Computed values

- HfZrNb2O8 (space group I-42m): LDA (remark: doubtful: it includes the strain energy of another functional's geometry) energy of mixing from HfNbO4 and ZrNbO4 in the P-4m2 structure 0.038 meV/atom